Computed values

ScPd5Ag2, (100) film, about 8 Å thick ({110} on the underlying tetragonal axes), with Zn for the outermost Ag by DFT (r2SCAN) -> electronic DOS in a window of about ±0.2 eV centered on the Fermi energy 0.286 states/eV per atom
La2RuPd [Fm-3m], (110) surface, 10.1 Å film by optB88-vdW -> electronic DOS in a window of about ±0.2 eV centered on the Fermi energy 0.672 states/eV per atom
HfTi5Ga6 [Immm], (001) surface, 6.0 Å film by DFT (r2SCAN) -> electronic DOS in a window of about ±0.2 eV centered on the Fermi energy 1.143 states/eV per atom
Mg6Si2N [Fm-3m, #225], (111) surface, slab thickness = 14.6 Å by hybrid DFT (HSE06) -> electronic DOS in a window of about ±0.2 eV centered on the Fermi energy 0.188 states/eV per atom
Co6Pd [R-3m], (11-20) surface, 5.0 Å film by DFT (PBEsol) -> electronic DOS in a window of about ±0.2 eV centered on the Fermi energy 1.067 states/eV per atom, spin polarization near EF -70.09 %, largest local spin magnetic moment μ_spin 1.949 μ_B
Ta2Ru5As [Pbam, #55], (100) surface, slab thickness = 13.5 Å by SCAN+rVV10 -> electronic DOS in a window of about ±0.2 eV centered on the Fermi energy 0.543 states/eV per atom
Zr3Ir2RhGa3 [P-62m], (10-10) surface, 6.2 Å film by DFT (PBEsol) -> electronic DOS in a window of about ±0.2 eV centered on the Fermi energy 1.023 states/eV per atom
ScIrGa2 [Cmcm, #63], (110) surface, slab thickness = 3.8 Å by DFT (r2SCAN) (remark: doubtful) -> electronic DOS in a window of about ±0.2 eV centered on the Fermi energy 0.481 states/eV per atom
MgLaPd2Zn [I-4m2, #119] by hybrid DFT (HSE06) -> electronic DOS in a window of about ±0.2 eV centered on the Fermi energy 0.412 states/eV per atom
Ga3BN2P2 [P3m1, #156] by hybrid DFT (HSE06) -> electronic DOS in a window of about ±0.2 eV centered on the Fermi energy 0.035 states/eV per atom
Ba2SnBi2 [P4/mbm] by DFT (LDA) (remark: doubtful) -> electronic DOS in a window of about ±0.2 eV centered on the Fermi energy 0.535 states/eV per atom
CaPdAs2 [Cmcm, #63], (001) surface, slab thickness = 4.6 Å by DFT (r2SCAN) -> electronic DOS in a window of about ±0.2 eV centered on the Fermi energy 0.534 states/eV per atom
Ta4IrCo [P4/mcc, #124], (101) surface, slab thickness = 9.8 Å by DFT (LDA) -> electronic DOS in a window of about ±0.2 eV centered on the Fermi energy 1.022 states/eV per atom
MnCo4Al5 [P4/mmm, #123], (110) surface, slab thickness = 8.0 Å by HISS -> electronic DOS in a window of about ±0.2 eV centered on the Fermi energy 0.238 states/eV per atom, spin polarization near EF 24.26 %, largest local spin magnetic moment μ_spin 4.103 μ_B
Ca2AlSi, (010)-cut slab, thickness t ≈ 11 Å (ordered-cell indices), Zr substitution at the outermost Ca sites by DFT (LDA) -> electronic DOS in a window of about ±0.2 eV centered on the Fermi energy 1.074 states/eV per atom
BaAu [Pnma, #62], (100) surface, slab thickness = 12.4 Å by DFT (r2SCAN) -> electronic DOS in a window of about ±0.2 eV centered on the Fermi energy 0.771 states/eV per atom